DFT results

With r2SCAN+rVV10, we obtain for the Cu_i⁰ defect in Rb2OsF6 in P-3m1 (27-atom cell) a total spin magnetic moment of the cell of 5 Bohr magnetons and a maximum site-projected spin moment of 1.173 Bohr magnetons. With r2SCAN meta-GGA, we obtain for the Ge_Si defect in SiN2 in Pa-3 (1 in 8) a unit-cell parameter a of 4.471 angstrom, an average bond length at the dopant site (6 nearest neighbors) of 1.970 angstrom and a ΔV/V (per-atom volumes) of 2.023 %. Calculations on the Ga_Nb defect in Nb2C (niobium subcarbide) in P-3m1 (1 in 18) with r2SCAN meta-GGA yield a mean density of states in a window of roughly ±0.4 eV centred on E_F of 0.392 states/eV per atom. Calculations on Sc3FeRu2Si3 in Amm2 with r2SCAN meta-GGA yield a mean density of states in a window of roughly ±0.4 eV centred on E_F of 0.425 states/eV per atom, a spin polarisation in the vicinity of the Fermi level of -22.56 % and a maximum site-projected spin moment of 1.402 Bohr magnetons. With HSE06 hybrid DFT, we obtain for La4Al2O in I4/mmm a computed bandgap energy of 0.00 eV. Calculations on Mn3FeCoGe3 in P6322 with MACE-MPA-0 (machine-learned potential) yield a formation energy of -0.14 eV atom⁻¹. Calculations on the (010) surface plane of BaC2 (barium acetylide) in C2/c (9.4 Å film) with mBEEF yield a computed minimum direct band gap of 2.561 eV. With HSE12+SOC, we obtain for TaWS3Se in Pm a computed bandgap energy of 0.00 eV. Calculations on Y2ScInN4 in Cmmm with RS-DDH yield a computed maximum gap around the Fermi energy of 1.616 eV and a computed energy of the lowest unoccupied state relative to the highest occupied state of 1.616 eV. With DFT (PBEsol), we obtain for the V_Ge⁰ defect (next to 1 Ge and 4 Mn) in La2Mn3ZnGe4 in P-4m2 (30-atom cell) an average outward displacement of the defect's nearest neighbors of -0.084 angstrom and a maximum host-atom displacement of 0.122 angstrom. Calculations on Ir2CoGe4 in C2/m with SevenNet-l3i5 (machine-learned potential) yield a formation energy of -0.29 eV atom⁻¹. With r2SCAN meta-GGA, we obtain for Pb substituting for Al in BeAl2SiN4 in I-42m (1 in 16) a total spin magnetic moment of the cell of 1 Bohr magnetons and a maximum site-projected spin moment of 0.164 Bohr magnetons.